{"formula": "VAgZn6", "sg": "P4/mmm", "xc": "DFT-LDA", "near-Fermi-level density of states (DOS, window half-width ≈ 0.2 eV) [states/eV per atom]": 0.461}